DFT results

According to r2SCAN+rVV10, a shorted capacitor of polar (Pca21) Hf0.5Zr0.5O2 (001) between VO2-ended SrVO3(001) electrodes (8 cation planes thick, ordered alloy, cubic perovskite SrVO3 strained to fit the film, abrupt single-domain model, polarization counted from cubic fluorite, at the interface that the polarization points toward) (remark: not checked against measurements; the electrode is strained by up to 6.8%; an electrode reconstructed) has a surface density of contacts between the film's Hf and the electrode's V of 15.1 per nm², a minimum distance between Hf in the film and V in the electrode of 3.00 Å, an avg. contact length, film Hf to electrode V of 3.30 Å, a surface density of contacts between the film's Zr and the electrode's Sr of 3.8 per nm², a minimum distance between Zr in the film and Sr in the electrode of 4.15 Å and a ⟨d⟩ of Zr(film)–Sr(electrode) contacts of 4.15 Å.